First-principles data

TiSi (Cmmm), neutral Si vacancy, 32-atom cell / r²SCAN / mean density of states in a window of roughly ±0.4 eV centred on EF 0.606 states/eV per atom
Zn8Ir4Ca (I4/mmm, No. 139) / DFT-LDA / mean density of states in a window of roughly ±0.4 eV centred on EF 0.386 states/eV per atom
Li3Ti4O8 (C2/m) / MS2 / mean density of states in a window of roughly ±0.4 eV centred on EF 0.234 states/eV per atom
TiHfSe4 (P-3m1, No. 164), In dopant on a Hf site, on 1 of 6 sublattice sites / rVV10 / mean density of states in a window of roughly ±0.4 eV centred on EF 0.364 states/eV per atom
RhAl2 (P-62m) / optB88-vdW / mean density of states in a window of roughly ±0.4 eV centred on EF 0.289 states/eV per atom
HfTaSi (Ima2) / r²SCAN / mean density of states in a window of roughly ±0.4 eV centred on EF 0.478 states/eV per atom / isotropic shear modulus μ (Hill approximation) 129.3 GPa / Hill-averaged Young's modulus 314.3 GPa / νH 0.215 / longitudinal wave velocity of the polycrystalline aggregate 5.334 km s⁻¹ / transverse sound velocity vt of the polycrystalline aggregate 3.214 km s⁻¹
VAg3F8 (C222, No. 21), neutral interstitial F, supercell of 36 atoms / DFT-LDA / mean density of states in a window of roughly ±0.4 eV centred on EF 0.398 states/eV per atom
PdPt3Sr2Si4 (P-4m2, No. 115) / HSE / mean density of states in a window of roughly ±0.4 eV centred on EF 0.376 states/eV per atom
rock salt TiN (Fm-3m, No. 225) / HSE / mean density of states in a window of roughly ±0.4 eV centred on EF 0.318 states/eV per atom
AlAu2Ti (Fm-3m, No. 225), Ag dopant on an Au site, on 1 of 16 sublattice sites / GGA-PBEsol / mean density of states in a window of roughly ±0.4 eV centred on EF 0.640 states/eV per atom
Sn5Ge9 (Imm2, No. 44) / r2SCAN+rVV10 / mean density of states in a window of roughly ±0.4 eV centred on EF 0.069 states/eV per atom
Pd2CaSb (Pnma, No. 62), Sr dopant on a Ca site, on 1 of 8 sublattice sites / r2SCAN+SOC / mean density of states in a window of roughly ±0.4 eV centred on EF 0.303 states/eV per atom